DFT results

(2 0 1)-oriented BaPdGa$_6$ surface [P4/mmm] by r2SCAN+rVV10 => surface energy 1.06 J/m2
WNiB [C2/m], (11-2) surface, no spin by r²SCAN => surface energy 3.00 J/m2
(0 1 2)-oriented Ge$_7$PoO$_{16}$ surface [P2] by r²SCAN => surface energy 0.79 J/m2
(0 0 1)-oriented BaLa$_3$Ga$_4$ surface [Pmmn] by r²SCAN => surface energy 0.19 J/m2
(1 1 3)-oriented NaCrF$_6$ surface [P4$_2$/mcm] by r2SCAN+U+rVV10 => surface energy 0.30 J/m2
(1 1 $\bar{1}$)-oriented Mg$_8$Cd$_{16}$Zn$_7$PdO$_{32}$ surface [C2/m] by r²SCAN => surface energy 1.09 J/m2
(0001)-oriented BaPdPt$_2$ surface [R$\bar{3}$m] by r²SCAN => surface energy 0.87 J/m2
(11$\bar{2}$3)-oriented Sc$_3$GaO$_6$ surface [R$\bar{3}$] by r²SCAN => surface energy 1.45 J/m2
(2 1 0)-oriented AlIr$_2$O$_6$ surface [Pbcn] by r²SCAN => surface energy 1.60 J/m2
Bi4Al5Ir3O18 [P2], (001) surface by r²SCAN => surface energy 1.51 J/m2
(10$\bar{1}$0)-oriented ThAg$_{35}$ surface [P$\bar{6}$m2] by r²SCAN => surface energy 0.89 J/m2
Cr3B4 [Immm], (101) surface by r²SCAN => surface energy 2.61 J/m2
(2 1 0)-oriented ordered Mg$_{0.75}$Cd$_{0.25}$S surface [Pmn2$_1$] by r2SCAN+rVV10 => surface energy 0.67 J/m2
Sc2TiWN5H [P1], (110) surface by r²SCAN => surface energy 1.28 J/m2
(1 3 0)-oriented Ti$_4$ZnN$_2$ surface [Cmcm] by r²SCAN => surface energy 1.91 J/m2
(0 0 1)-oriented ZnGa$_4$SnSi$_3$O$_{15}$ surface [P2$_1$/m] by r²SCAN => surface energy 0.54 J/m2
(0 0 1)-oriented Mn$_{15}$TcN$_{16}$ surface [Im$\bar{3}$m] by r²SCAN => surface energy 0.97 J/m2
(0 1 0)-oriented Zr$_2$BN surface [Cmcm] by r²SCAN => surface energy 1.53 J/m2
(0 1 3)-oriented Y$_2$HfSnW$_2$O$_{12}$ surface [P2] by r²SCAN (remark: may be polar) => surface energy 0.72 J/m2
(1 1 2)-oriented Ru$_4$ZnAl$_2$Sn surface [P4/mmm] by r2SCAN+rVV10 => surface energy 2.33 J/m2
(0 0 1)-oriented W$_2$Re surface [C2/m] by r²SCAN => surface energy 3.07 J/m2
(1 0 0)-oriented Mn$_{13}$Ge$_2$ surface [P$\bar{1}$] by r²SCAN => surface energy 1.33 J/m2
(1 2 1)-oriented Hg$_2$GeTe$_2$Se$_2$ surface [C2] by r2SCAN+rVV10 => surface energy 0.42 J/m2
(0 0 1)-oriented TlDyP$_2$Se$_6$ surface [P2$_1$] by r2SCAN+rVV10 => surface energy 0.27 J/m2